Q: What does DFT-r2SCAN give for a neutral Zr vacancy in magnesium zirconium nitride MgZrN2 (space group I4_1/amd, No. 141) (Zr-rich growth conditions)?
A: The unrelaxed defect formation energy is 13.70 eV.